Computed values

hexagonal InTi₂Ge (#194); GGA-PBEsol; density of electronic states g(E) within roughly 0.2 eV on either side of the Fermi level 0.625 states/eV per atom; Hill shear modulus 46.76 GPa; Hill Young's modulus E_H 120.6 GPa; C11 131.4 GPa; C12 65.60 GPa; C13 79.67 GPa
diamond cubic tin, biaxial ε_∥ = -2%, (001) plane; GGA-PBE; density of electronic states g(E) within roughly 0.2 eV on either side of the Fermi level 0.059 states/eV per atom